According to r2SCAN with semicore states, an O atom (bonded to 3 In at 2.06 to 2.16 Å) in amorphous In-Zn oxide (In:Zn = 2:1) (defect-free, quenched sample 5) (remark: such values missed their lab check; a learned potential made the glass) has a ¹⁷O QCC (C_Q) of 5.20 MHz.
At the GGA-PBEsol level, indium atoms randomly occupying molybdenum lattice sites in Mo [Im-3m] (3.0 defects per 100 lattice sites) shows a minimum interatomic distance r_min for In-In pairs of 2.79 Å, a minimum interatomic distance r_min for In-Mo pairs of 2.74 Å and a minimum interatomic distance r_min for Mo-Mo pairs of 2.57 Å.
At the GGA-PBEsol level, a CuInP2S6-type AgBiP2Se6 monolayer (whole-cell coherent switching, frozen lattice) (remark: not checked against measurements) shows a switching barrier of 42.31 meV per 10-atom cell.
At the optB88-vdW//rev-vdW-DF2 level, the SiHCl2–Cl bond-breaking step SiHCl3* → SiHCl2* + Cl* on Si-terminated t-WSi2(112) with 4.8 CH3 nm⁻² preadsorbed (1.24 nm² surface supercell) (remark: the same calculation in rev-vdW-DF2 missed its lab check on clean surfaces' barriers; the surface itself rearranges; the layer rearranges into a higher form than its reference, and a lower one may exist; the barrier may be too high, as the path starts above the reactants' lowest state) shows a reverse activation energy relative to the separately adsorbed products of 1.36 eV.
According to r2SCAN+rVV10, the band of the bend of OH bonded to Hf (mixed with the torsion of OH bonded to Si; one mode per cell) at the reacting site after the step Hf-O-H* + HfCl4 → Hf-O-HfCl3* + HCl (earlier: HfCl4 binds at O-H and loses Cl as HCl, then H2O replaces the grafted group's Cl with OH, releasing HCl (three times)) on α-cristobalite SiO2(101) with a single-silanol density of 4.9 nm⁻² (1.6 nm² supercell) (remark: the product may have lower forms) has a participation of the named motion in the band of 66 %.
According to ωB97M-V//ωB97X-D3(BJ), the gas-phase dissociation NiF(iPr-amd) → NiF + iPr-amd (iPr-amd: N,N'-diisopropylacetamidinato) (remark: not checked against measurements) has a BDE(0 K) of 3.84 eV.
According to HSE06 on r2SCAN geometries, an H atom (of a hydroxyl; nearest O at 0.986 and 1.75 Å; its O has Ga at 1.86 Å (which has 4 O), Zn at 1.97 Å (4 O)) at interstitial H (charge +1; as a hydroxyl; nearest metals Ga at 2.4 Å, Zn at 2.4 Å, Ga at 2.7 Å, Ga at 2.7 Å and Zn at 2.9 Å) in a-GaZnO (Ga:Zn = 1:1) (remark: such values missed their lab check, which had only other elements; a learned potential made the glass; includes a lasting rearrangement of the glass) has a C_Q (e²qQ/h) of ²H of 0.228 MHz and an electric field gradient asymmetry parameter of 0.11.
At the ωB97X-D3(BJ) level, the transition state of the gas-phase ligand exchange Ni(Me-amd)2 + BH3 → NiH(Me-amd) + BH2N(C(CH3)(NCH3))(CH3) (singlet path, step 2 of 2; Me-amd: N,N'-dimethylacetamidinate) (remark: spin-contaminated) shows a B–N separation for the bond created by the reaction of 1.41 Å and a Mayer bond order of the new B–N bond made by the reaction of 1.26.
At the transition-state theory on r2SCAN+rVV10 level, the reaction Si-O + HCl → Si-Cl + H-O of one molecule with one Si-O bond in Si40O40N18C10H14 model of amorphous SiOCN with 11 at.% hydrogen (attack on Si bonded to 3 O and 1 N, cleaving one 1.62 Å bond to O that bridges 2 Si at 111°, site chosen for low TS energy) (remark: not checked against measurements; the glass is a bond-switching model; rough, as the saddle's unstable mode wasn't resolved; the attacked bond doesn't fully break; no tunnelling or back reaction) shows a log10 prefactor (s⁻¹, incl. ZPE term, 25 °C) of 10.8, a log₁₀ k (k in s⁻¹, from the reactant complex, 400 °C) of 4.7, a log₁₀ k_eff (effective rate per bond in s⁻¹, equilibrium with 1 bar gas, 400 °C) of 0.0, a log10 prefactor (s⁻¹, incl. ZPE term, 400 °C) of 11.7, a log₁₀ k (k in s⁻¹, from the reactant complex, 900 °C) of 8.0 and a log₁₀ k_eff (effective rate per bond in s⁻¹, equilibrium with 1 bar gas, 900 °C) of 2.2.
At the LAK on r2SCAN geometries level, a Zn atom (neighbours O at 1.96, 2.00, 2.18 and 2.29 Å; H at 1.57 Å; nearest metal Ga at 2.94 Å; 1.57 Å from the defect) at interstitial H (charge -1; as H on metal; nearest metals Zn at 1.6 Å, In at 2.0 Å, In at 2.7 Å, Ga at 3.1 Å and In at 3.4 Å) in In-Ga-Zn oxide (amorphous, 3:1:1 metal atomic ratio) (remark: such values missed their lab check; a learned potential made the glass; usually not the lowest form at this charge; the sign means little, as η is near 1) shows a ⁶⁷Zn quadrupolar coupling constant C_Q of -21.7 MHz and an electric field gradient asymmetry parameter of 0.95.
At the HSE level, a substitutional W impurity at the Hf site paired with a substitutional Si impurity at the Hf site (W_Hf–Si_Hf) in ordered Hf0.5Zr0.5O2 [Pc] (polar orthorhombic phase, Hf and Zr in alternate (001) planes, charge +1, spin 1/2, about C1 symmetry, nucleus: W with 7 O at 1.87 to 2.36 Å, part of the defect and with the most spin) (remark: transition-metal guests' couplings missed their lab check; much of the isotropic part may be the PAW potential's error; the PAW potential made test molecules' isotropic parts too large; the orbital term is left out, and may be large; the isotropic part lacks core polarization; in a test radical the isotropic part was over 25% off the all-electron value) shows a ¹⁸³W isotropic hyperfine coupling constant of -182 MHz.
According to r2SCAN-D4/SMD//B3LYP-D4, the aqueous Si(GeH3)2(OH)-GeH3 + HF + H3O⁺ reaction (Si–Ge cleavage, SiGe cluster model) (associative route in 1 M pre-associated etchant with 3 extra explicit solvent waters) (remark: this method missed its lab check) has a G(reactant complex) − G(separated reactants) at 25 °C of 19.7 kJ/mol, a G_rel of the Si–F bond-forming, H-transfer transition state TS1 (25 °C, zero at separated reactants) of 49.7 kJ/mol, a Gibbs energy change from the separated reactants to the first intermediate (adduct) at 25 °C of 45.7 kJ/mol, a ΔG(TS2, Si–Ge cleavage + H transfer) vs. separated reactants at 25 °C of 109.0 kJ/mol, a ΔG(IM2) relative to isolated reactants (bond cleaved, new group on central atom, T = 25 °C) of 85.4 kJ/mol and a G(product complex) − G(separated reactants) at 25 °C of -61.3 kJ/mol.